According to ωB97X-D3(BJ), gaseous AsMe2(NEtMe)⁺ (doublet, cation of: (ethylmethylamino)dimethylarsine) has a As-C distance (center to ligand) of 1.929 Å, a As-N distance of 1.818 Å, a C-As-C angle of 104 degrees and a C-As-N angle of 103 degrees.